Calculated properties

Ta3Ag3Sn2 in P4mm, on the lattice of Zr3Ag3Sn2; DFT (LDA); density of states within about 0.2 eV of the Fermi energy: 0.899 states/eV per atom
Mo2Ni3Ag3 in Pm, +4.5% shear strain between [010] and [100]; revTPSS; density of states within about 0.2 eV of the Fermi energy: 0.829 states/eV per atom